We ran r2SCAN on Hf2Au3Ag [P4mm] (remark: without LO-TO splitting) and found that its top optical phonon is 161 cm-1.

We ran PBEsol on CaPdAgZn [R3m] (remark: without LO-TO splitting) and found that its top optical phonon is 207 cm-1.